Computed values

Within r²SCAN, Al4Au3MgLa2 in P-4m2 is found to have a states at the Fermi level of 0.47 per eV per atom.

Ni2SbO3 in P-1 was studied in r²SCAN+U, where its gap slope with pressure equals 21.4 meV/GPa, its calculated gap slope with log volume equals -1.72 eV, its calculated least direct gap slope with log volume equals -1.11 eV, its log moment slope with log volume equals 0.10 and its hydrostatic bulk modulus equals 80.2 GPa.